Calculated properties

## Hf2Co21C6 (hafnium cobalt carbide) (Fm-3m)
PBE results
largest spin moment on one atom: 1.580 μB

## SrTi3O6 (P4/mmm)
PBEsol results
remark: doubtful
largest spin moment on one atom: 1.060 μB